DFT results

We ran r²SCAN+rVV10 on C$_{16}$H$_{36}$N$_{4}$NiO$_{4}$P$_{2}$S$_{4}$ in P-1 and found that its electron effective mass is 5.30 m_e.

When Ag1 C1 Fe1 Sc2 in P4/mmm is calculated with r²SCAN, the d ln M/d ln V is 1.16 and the bulk modulus −V(∂P/∂V) is 116 GPa.

We ran HSE06 on Ag3 B1 S3 in C2/c and found that its calculated minimum vertical gap between the valence and conduction bands is 2.35 eV and its calculated band gap with SOC is 2.10 eV.

When In3 Mg3 Rh1 in C2/m is calculated with r²SCAN, the mean atoms-in-molecules (AIM) charge on Mg is 1.49 e, the mean atoms-in-molecules (AIM) charge on Rh is -1.91 e and the mean atoms-in-molecules (AIM) charge on In is -0.85 e.